Computed values

wurtzite AlN in P63mc, Y–Ga complex (Y(Al)–Ga(Al)), charge +1, spin 1/2, about C1 symmetry, nucleus: N with 2 Al at 1.91 to 1.95 Å, 1 Ga at 1.97 Å and 1 Y at 2.20 Å, with the most spin by HSE → ¹⁴N HFC principal value Aii (lowest in magnitude) -6.06 MHz, ¹⁴N principal hyperfine coupling constant (middle by magnitude) -6.52 MHz, principal ¹⁴N hyperfine coupling constant of largest magnitude 93.0 MHz, core-polarization correction to the ¹⁴N Fermi-contact hyperfine coupling -33.2 MHz